Relaxed structures from a DFT study of a single Mo adatom on two layers of pseudomorphic Pd on Cu(100)

They can include metastable forms and reference structures, such as a clean host or a free molecule. Learned potentials proposed many of the starting structures, and made any amorphous part.

A clean slab (Cu64Pd32), relaxed in r2SCAN+rVV10 with the first 32 atoms held:
96
Lattice="10.0709 0 0 0 10.0709 0 0 0 24.4" pbc="T T F"
Cu 0 0 2
Cu 2.518 0 2
Cu 5.035 0 2
Cu 7.553 0 2
Cu 0 2.518 2
Cu 2.518 2.518 2
Cu 5.035 2.518 2
Cu 7.553 2.518 2
Cu 0 5.035 2
Cu 2.518 5.035 2
Cu 5.035 5.035 2
Cu 7.553 5.035 2
Cu 0 7.553 2
Cu 2.518 7.553 2
Cu 5.035 7.553 2
Cu 7.553 7.553 2
Cu 1.259 1.259 3.78
Cu 3.777 1.259 3.78
Cu 6.294 1.259 3.78
Cu 8.812 1.259 3.78
Cu 1.259 3.777 3.78
Cu 3.777 3.777 3.78
Cu 6.294 3.777 3.78
Cu 8.812 3.777 3.78
Cu 1.259 6.294 3.78
Cu 3.777 6.294 3.78
Cu 6.294 6.294 3.78
Cu 8.812 6.294 3.78
Cu 1.259 8.812 3.78
Cu 3.777 8.812 3.78
Cu 6.294 8.812 3.78
Cu 8.812 8.812 3.78
Cu 0 0 5.565
Cu 2.518 0 5.565
Cu 5.035 0 5.565
Cu 7.553 0 5.565
Cu 0 2.518 5.565
Cu 2.518 2.518 5.565
Cu 5.035 2.518 5.565
Cu 7.553 2.518 5.565
Cu 0 5.035 5.565
Cu 2.518 5.035 5.565
Cu 5.035 5.035 5.565
Cu 7.553 5.035 5.565
Cu 0 7.553 5.565
Cu 2.518 7.553 5.565
Cu 5.035 7.553 5.565
Cu 7.553 7.553 5.565
Cu 1.259 1.259 7.339
Cu 3.777 1.259 7.339
Cu 6.294 1.259 7.339
Cu 8.812 1.259 7.339
Cu 1.259 3.777 7.339
Cu 3.777 3.777 7.339
Cu 6.294 3.777 7.339
Cu 8.812 3.777 7.339
Cu 1.259 6.294 7.339
Cu 3.777 6.294 7.339
Cu 6.294 6.294 7.339
Cu 8.812 6.294 7.339
Cu 1.259 8.812 7.339
Cu 3.777 8.812 7.339
Cu 6.294 8.812 7.339
Cu 8.812 8.812 7.339
Pd 0 0 9.28
Pd 2.518 0 9.28
Pd 5.035 0 9.28
Pd 7.553 0 9.28
Pd 0 2.518 9.28
Pd 2.518 2.518 9.28
Pd 5.035 2.518 9.28
Pd 7.553 2.518 9.28
Pd 0 5.035 9.28
Pd 2.518 5.035 9.28
Pd 5.035 5.035 9.28
Pd 7.553 5.035 9.28
Pd 0 7.553 9.28
Pd 2.518 7.553 9.28
Pd 5.035 7.553 9.28
Pd 7.553 7.553 9.28
Pd 1.259 1.259 11.46
Pd 3.777 1.259 11.46
Pd 6.294 1.259 11.46
Pd 8.812 1.259 11.46
Pd 1.259 3.777 11.46
Pd 3.777 3.777 11.46
Pd 6.294 3.777 11.46
Pd 8.812 3.777 11.46
Pd 1.259 6.294 11.46
Pd 3.777 6.294 11.46
Pd 6.294 6.294 11.46
Pd 8.812 6.294 11.46
Pd 1.259 8.812 11.46
Pd 3.777 8.812 11.46
Pd 6.294 8.812 11.46
Pd 8.812 8.812 11.46

A clean slab (Cu64Pd32), relaxed in PBEsol with the first 32 atoms held:
96
Lattice="10.08 0 0 0 10.08 0 0 0 24.422" pbc="T T F"
Cu 0 0 2.002
Cu 2.52 0 2.002
Cu 5.04 0 2.002
Cu 7.56 0 2.002
Cu 0 2.52 2.002
Cu 2.52 2.52 2.002
Cu 5.04 2.52 2.002
Cu 7.56 2.52 2.002
Cu 0 5.04 2.002
Cu 2.52 5.04 2.002
Cu 5.04 5.04 2.002
Cu 7.56 5.04 2.002
Cu 0 7.56 2.002
Cu 2.52 7.56 2.002
Cu 5.04 7.56 2.002
Cu 7.56 7.56 2.002
Cu 1.26 1.26 3.784
Cu 3.78 1.26 3.784
Cu 6.3 1.26 3.784
Cu 8.82 1.26 3.784
Cu 1.26 3.78 3.784
Cu 3.78 3.78 3.784
Cu 6.3 3.78 3.784
Cu 8.82 3.78 3.784
Cu 1.26 6.3 3.784
Cu 3.78 6.3 3.784
Cu 6.3 6.3 3.784
Cu 8.82 6.3 3.784
Cu 1.26 8.82 3.784
Cu 3.78 8.82 3.784
Cu 6.3 8.82 3.784
Cu 8.82 8.82 3.784
Cu 0 0 5.567
Cu 2.52 0 5.567
Cu 5.04 0 5.567
Cu 7.56 0 5.567
Cu 0 2.52 5.567
Cu 2.52 2.52 5.567
Cu 5.04 2.52 5.567
Cu 7.56 2.52 5.567
Cu 0 5.04 5.567
Cu 2.52 5.04 5.567
Cu 5.04 5.04 5.567
Cu 7.56 5.04 5.567
Cu 0 7.56 5.567
Cu 2.52 7.56 5.567
Cu 5.04 7.56 5.567
Cu 7.56 7.56 5.567
Cu 1.26 1.26 7.345
Cu 3.78 1.26 7.345
Cu 6.3 1.26 7.345
Cu 8.82 1.26 7.345
Cu 1.26 3.78 7.345
Cu 3.78 3.78 7.345
Cu 6.3 3.78 7.345
Cu 8.82 3.78 7.345
Cu 1.26 6.3 7.345
Cu 3.78 6.3 7.345
Cu 6.3 6.3 7.345
Cu 8.82 6.3 7.345
Cu 1.26 8.82 7.345
Cu 3.78 8.82 7.345
Cu 6.3 8.82 7.345
Cu 8.82 8.82 7.345
Pd 0 0 9.279
Pd 2.52 0 9.279
Pd 5.04 0 9.279
Pd 7.56 0 9.279
Pd 0 2.52 9.279
Pd 2.52 2.52 9.279
Pd 5.04 2.52 9.279
Pd 7.56 2.52 9.279
Pd 0 5.04 9.279
Pd 2.52 5.04 9.279
Pd 5.04 5.04 9.279
Pd 7.56 5.04 9.279
Pd 0 7.56 9.279
Pd 2.52 7.56 9.279
Pd 5.04 7.56 9.279
Pd 7.56 7.56 9.279
Pd 1.26 1.26 11.421
Pd 3.78 1.26 11.421
Pd 6.3 1.26 11.421
Pd 8.82 1.26 11.421
Pd 1.26 3.78 11.421
Pd 3.78 3.78 11.421
Pd 6.3 3.78 11.421
Pd 8.82 3.78 11.421
Pd 1.26 6.3 11.421
Pd 3.78 6.3 11.421
Pd 6.3 6.3 11.421
Pd 8.82 6.3 11.421
Pd 1.26 8.82 11.421
Pd 3.78 8.82 11.421
Pd 6.3 8.82 11.421
Pd 8.82 8.82 11.421

A clean slab (Cu64Pd32), relaxed in RPBE with the first 32 atoms held:
96
Lattice="10.3891 0 0 0 10.3891 0 0 0 25.171" pbc="T T F"
Cu 0 0 2.063
Cu 2.597 0 2.063
Cu 5.195 0 2.063
Cu 7.792 0 2.063
Cu 0 2.597 2.063
Cu 2.597 2.597 2.063
Cu 5.195 2.597 2.063
Cu 7.792 2.597 2.063
Cu 0 5.195 2.063
Cu 2.597 5.195 2.063
Cu 5.195 5.195 2.063
Cu 7.792 5.195 2.063
Cu 0 7.792 2.063
Cu 2.597 7.792 2.063
Cu 5.195 7.792 2.063
Cu 7.792 7.792 2.063
Cu 1.299 1.299 3.9
Cu 3.896 1.299 3.9
Cu 6.493 1.299 3.9
Cu 9.091 1.299 3.9
Cu 1.299 3.896 3.9
Cu 3.896 3.896 3.9
Cu 6.493 3.896 3.9
Cu 9.091 3.896 3.9
Cu 1.299 6.493 3.9
Cu 3.896 6.493 3.9
Cu 6.493 6.493 3.9
Cu 9.091 6.493 3.9
Cu 1.299 9.091 3.9
Cu 3.896 9.091 3.9
Cu 6.493 9.091 3.9
Cu 9.091 9.091 3.9
Cu 0 0 5.738
Cu 2.597 0 5.738
Cu 5.195 0 5.738
Cu 7.792 0 5.738
Cu 0 2.597 5.738
Cu 2.597 2.597 5.738
Cu 5.195 2.597 5.738
Cu 7.792 2.597 5.738
Cu 0 5.195 5.738
Cu 2.597 5.195 5.738
Cu 5.195 5.195 5.738
Cu 7.792 5.195 5.738
Cu 0 7.792 5.738
Cu 2.597 7.792 5.738
Cu 5.195 7.792 5.738
Cu 7.792 7.792 5.738
Cu 1.299 1.299 7.569
Cu 3.896 1.299 7.569
Cu 6.493 1.299 7.569
Cu 9.091 1.299 7.569
Cu 1.299 3.896 7.569
Cu 3.896 3.896 7.569
Cu 6.493 3.896 7.569
Cu 9.091 3.896 7.569
Cu 1.299 6.493 7.569
Cu 3.896 6.493 7.569
Cu 6.493 6.493 7.569
Cu 9.091 6.493 7.569
Cu 1.299 9.091 7.569
Cu 3.896 9.091 7.569
Cu 6.493 9.091 7.569
Cu 9.091 9.091 7.569
Pd 0 0 9.543
Pd 2.597 0 9.543
Pd 5.195 0 9.543
Pd 7.792 0 9.543
Pd 0 2.597 9.543
Pd 2.597 2.597 9.543
Pd 5.195 2.597 9.543
Pd 7.792 2.597 9.543
Pd 0 5.195 9.543
Pd 2.597 5.195 9.543
Pd 5.195 5.195 9.543
Pd 7.792 5.195 9.543
Pd 0 7.792 9.543
Pd 2.597 7.792 9.543
Pd 5.195 7.792 9.543
Pd 7.792 7.792 9.543
Pd 1.299 1.299 11.735
Pd 3.896 1.299 11.735
Pd 6.493 1.299 11.735
Pd 9.091 1.299 11.735
Pd 1.299 3.896 11.735
Pd 3.896 3.896 11.735
Pd 6.493 3.896 11.735
Pd 9.091 3.896 11.735
Pd 1.299 6.493 11.735
Pd 3.896 6.493 11.735
Pd 6.493 6.493 11.735
Pd 9.091 6.493 11.735
Pd 1.299 9.091 11.735
Pd 3.896 9.091 11.735
Pd 6.493 9.091 11.735
Pd 9.091 9.091 11.735
